Simulation summary

At the MACE-MPA-0 (machine-learned potential) level, a neutral Zr vacancy in HfZrN2 in P4/mmm (under +1% of biaxial strain in the (001) plane, 32-atom cell, from the pure elements) shows a formation energy of 2.4 eV.